First-principles data

Q: What does ωB97M-V/C-PCM//B3LYP-D4 give for Si-C scission of SiF3-CF3 by HF2⁻ in water, modelling a low-k film before or after plasma exposure (3 further explicit waters, etchant at 1 mol/L, associative path) (remark: this method missed its lab check)?
A: The Gibbs free energy barrier at 25 °C (largest rise from the reactants or any preceding minimum) is 107.2 kJ mol⁻¹ and the log10 of the per-bond transition state theory rate in s⁻¹ at 25 °C in 1 M etchant is -6.0.